First-principles data

[HSE] B₄PAs₂Sb (space group Pmm2): calculated minimum direct energy gap = 1.344 eV
[HSE] Ca2MgNP (space group P4/mmm): calculated minimum direct energy gap = 0.326 eV
[HSE06+D3(BJ)] GaBP₂ (space group R3m), ε_[11̄00] = +1.5%, uniaxial: calculated minimum direct energy gap = 1.962 eV
[vdW-DF-C09] 27R-carborundum (space group R3m): calculated minimum direct energy gap = 3.153 eV; vs expt.: SiC (3C, F-43m): smallest direct gap = 6.0 eV (298 K)
[rSCAN] Li₃TaSe₄ (space group P4̄3m): calculated minimum direct energy gap = 3.186 eV
[evGW0@r²SCAN] GaAl₂P₂Sb (space group Imm2): calculated minimum direct energy gap = 1.715 eV
[HSE] Cu₂PbGeCl₆ (space group R3̄) (remark: doubtful: the cell's symmetry or starting geometry may have kept it from a lower structure): calculated minimum direct energy gap = 3.202 eV
[DD-r²SCANH] LaBiO₂Se (space group P2₁/m), ε_[001] = +3%, uniaxial: calculated minimum direct energy gap = 3.674 eV
[HISS] MgPb₂I₆ (space group C2/m): calculated minimum direct energy gap = 3.574 eV
[HISS] Rb₂InGaH₄ (space group Amm2): calculated minimum direct energy gap = 1.788 eV
[TASK] CdI2-type stannic selenide, ε_[112̄0] = +1.5%, uniaxial: calculated minimum direct energy gap = 1.902 eV; vs expt.: unstrained SnSe2 (CdI2 type, P-3m1): smallest direct gap = 1.97 eV (single crystal, 77 K, allowed direct transitions, optical absorption edge)
[r²SCAN-L] K2HfTeO6 (space group Fm-3m), -2.4% uniaxial strain along [001]: calculated minimum direct energy gap = 2.837 eV